DFT results

Task: estimate the hybrid DFT (HSE06) result for C13H15F3N2OS [P2_1].
Answer: calculated E_g (direct) 4.98 eV and calculated energy gap including spin-orbit interaction 4.95 eV

Task: estimate the r²SCAN+rVV10 result for C26H18Br2Cl2CuN4O6S2 [P-1].
Answer: calculated E_g (direct) 1.51 eV